Calculated properties

r2SCAN run on cubic CaPd3 (space group Pm-3m, #221) finished: bulk resistivity at room temperature = 11.7 micro-ohm cm
HSE06 run on tetragonal NaAlSe2 (space group I-42d, #122) finished: calculated band gap Eg = 3.68 eV
r2SCAN+rVV10 run on orthorhombic ScRhSi (space group Pnma, #62) finished: calculated band gap Eg = 0.00 eV
r2SCAN+rVV10 run on rhombohedral BaPb2Sb2 (space group R-3m, #166) finished: width of the hyperbolic energy window = 0.00 eV, chroma = 6, CIELAB lightness = 77, a* value = 0.00, CIELAB b* = -6, α_sol (flat surface) = 51 %
LDA run on monoclinic Li3BN2 (space group C2/m, #12) finished: magnetization M = 0.00 μ_B/atom
r2SCAN run on orthorhombic W2ReB12 (space group Cmcm, #63) finished: formation enthalpy = -0.24 eV per atom
r2SCAN+rVV10 run on tetragonal AgAlCl4 (space group I-4, #82) finished: mean atomic volume = 26.6 Å³ per atom
r2SCAN+rVV10 run on hexagonal La2In2Te (space group P63/mmc, #194) finished: formation enthalpy = -1.14 eV per atom
r2SCAN run on rhombohedral PbBi2S4 (space group R-3m, #166) finished: static dielectric constant ε0 = 70.3
r2SCAN+rVV10 run on Ba4PdTe3 (space group Im-3m) (remark: without LO-TO splitting) finished: ω_max(Γ) = 118 cm^-1
r2SCAN+rVV10 run on cubic NaOsAlH6 (space group F-43m, #216) finished: calculated minimum direct energy gap = 3.37 eV
r2SCAN+rVV10 run on cubic Cs2CaGeCl6 (space group Fm-3m, #225) finished: volumetric mass density = 3.26 g/cm^3, E_hull (compound itself excluded from the hull) = 30 meV/atom, crystal binding energy relative to isolated atoms = 3.69 eV per atom
r2SCAN run on KSrP (space group P-62m) finished: magnetization M = 0.00 μ_B/atom
r2SCAN run on NiAs-type NbS finished: magnetization M = 0.00 μ_B/atom
r2SCAN+rVV10 run on tetragonal NaLi2AlAs2 (space group I-42d, #122) finished: mean atomic volume = 19.6 Å³ per atom
r2SCAN run on cubic CuSbSe2 (space group F-43m, #216) finished: mean atomic volume = 24.5 Å³ per atom
r2SCAN run on rhombohedral In6WO12 (space group R-3, #148) finished: high-frequency dielectric constant = 4.83, lowest zone-centre optical mode frequency = 93 cm^-1, highest Γ-point phonon frequency including LO–TO splitting = 819 cm^-1, average polar-mode frequency ⟨ω⟩ = 120 cm^-1
r2SCAN+rVV10 run on SnP2S6 (space group Fdd2) finished: formation enthalpy = -0.34 eV per atom
r2SCAN run on orthorhombic K2TeSe2 (space group Cmc21, #36) finished: calculated minimum direct energy gap = 1.09 eV
PBEsol, Reuss's bound at 300 K run on cubic La3ScO (space group Pm-3m, #221) finished: bulk modulus in the Reuss approximation at room temperature calculated with the PBEsol functional = 59 GPa
DD-r2SCANH with spin-orbit coupling run on trigonal ZnHfN2 (space group P3m1, #156) finished: energy by which the lowest direct gap exceeds the band gap with the DD-r2SCANH functional = 0.37 eV
HSE06 run on orthorhombic Pb2InNbO6 (space group Imm2, #44) finished: magnetization M = 0.00 μ_B/atom
r2SCAN run on Ca2HfNF5 (space group Imm2) finished: volumetric mass density = 5.29 g/cm^3, E_hull (compound itself excluded from the hull) = 178 meV/atom, crystal binding energy relative to isolated atoms = 5.79 eV per atom
r2SCAN run on cubic ordered Mg0.75Zn0.25O (space group Pm-3m, #221) finished: volumetric mass density = 4.46 g/cm^3, E_hull (compound itself excluded from the hull) = 22 meV/atom, crystal binding energy relative to isolated atoms = 4.86 eV per atom
r2SCAN run on tetragonal LaRhSiH (space group P4/nmm, #129) finished: volumetric mass density = 6.66 g/cm^3, E_hull (compound itself excluded from the hull) = -21 meV/atom, crystal binding energy relative to isolated atoms = 5.10 eV per atom, total density of states (TDOS) at EF = 0.42 per eV per atom
PBEsol with the coupling to phonons run on Hf3Nb4Ag (space group P4/mmm) finished: Sommerfeld coefficient = 36.60 mJ/(mol K²)
HSE06 run on LiLa2TaO6 (space group R-3) finished: magnetization M = 0.00 μ_B/atom
r2SCAN run on HfNbMo4 (space group P4mm) finished: formation enthalpy = -0.07 eV per atom
r2SCAN run on cubic CaScOsH6 (space group F-43m, #216) finished: magnetization M = 0.10 μ_B/atom
r2SCAN run on BaScO2(OH) (space group Pmc21) finished: mean atomic volume = 12.7 Å³ per atom
HSE06, of the electrons alone, at long wavelengths run on triclinic PbBiHg2F7 (space group P1, #1) finished: double refraction = 0.227, RI = 1.713
r2SCAN+rVV10 run on trigonal KYbAu2Sb2 (space group P-3m1, #164) (remark: the magnetic order is undecided) finished: maximum on-site magnetic moment = 0.34 μ_B, spontaneous magnetization = 0.03 T, spin polarization ratio at the Fermi energy (absolute value) = 81 %, lowest energy among non-FM spin configurations, referenced to FM = 3 meV per magnetic atom